{"compound": "Eu2VO4(CO3)", "space_group": "No. 2", "method": "DFT-r2SCAN", "volume [Å³/atom]": 12.8}
{"compound": "Mg4Ni2Sn5", "space_group": "No. 10", "method": "DFT-r2SCAN", "states at Fermi level with spin-orbit coupling [per eV per atom]": 0.34}
{"compound": "Zr6FeAg2", "space_group": "P-62m", "method": "DFT-r2SCAN", "states at the Fermi level [per eV per atom]": 0.96}
{"compound": "perovskite sodium antimonate", "method": "DFT-r2SCAN", "distance to the next valence band [eV]": 0.00}
{"compound": "YbPtGe2", "space_group": "Immm", "method": "DFT-r2SCAN", "resistivity times mean free path along worst axis [×10⁻¹⁶ Ω m²]": 36.2}
{"compound": "C6H9BBr3P", "space_group": "No. 14", "method": "r²SCAN+rVV10", "mean Bader basin volume (C) [Å³]": 14.0, "mean Bader basin volume (H) [Å³]": 6.5, "mean Bader basin volume (B) [Å³]": 4.6, "mean Bader basin volume (P) [Å³]": 9.1, "mean Bader basin volume (Br) [Å³]": 38.2}
{"compound": "Nd3Ag4Sn4", "space_group": "Immm", "method": "DFT-r2SCAN", "mean Bader basin volume (Nd) [Å³]": 22.1, "mean Bader basin volume (Ag) [Å³]": 21.9, "mean Bader basin volume (Sn) [Å³]": 28.4}
{"compound": "PtHBr", "space_group": "No. 40", "method": "DFT-HSE06", "calculated band gap [eV]": 2.58}
{"compound": "YSb2", "space_group": "No. 64", "method": "r²SCAN+rVV10", "mean Bader charge (Y) [e]": 1.68, "mean Bader charge (Sb) [e]": -0.84}
{"compound": "SrTa2Ir2", "space_group": "I4/mmm", "method": "DFT-r2SCAN", "volume [Å³/atom]": 21.3}
{"compound": "BiCuZrS4", "space_group": "No. 74", "method": "DFT-r2SCAN", "bulk modulus [GPa]": 71}
{"compound": "SrYBi", "space_group": "No. 139", "method": "r²SCAN+rVV10", "mean interband ε2 from 800 to 2500 nm": 7.4}
{"compound": "Li4FeSiO6", "space_group": "C2", "method": "r²SCAN+U", "formation energy [eV/atom]": -2.29}
{"compound": "RbKAuAs", "space_group": "No. 40", "method": "r²SCAN+rVV10", "field gradient Vzz (Rb) [×10²¹ V/m²]": -2.66, "field gradient's asymmetry (Rb)": 0.66, "quadrupole coupling size (Rb) [MHz]": 8.59, "highest NQR line (Rb) [MHz]": 4.60, "field gradient Vzz (K) [×10²¹ V/m²]": -1.01, "field gradient's asymmetry (K)": 0.73}
{"compound": "Cs4PuF7", "space_group": "No. 12", "method": "DFT-HSE06", "calculated band gap [eV]": 3.27}
{"compound": "FrLa2AgS4", "space_group": "No. 63", "method": "r²SCAN+rVV10", "band centre from the valence band top (filled shells, S 3p) [eV]": -1.97}